Computed values

formula, case, method, shortest bond from adsorbate F to surface Ru [Å]
atomic F adsorbed on clean Ru(0001), adsorbate loading of 0.99 per nm², rev-vdW-DF2, 2.25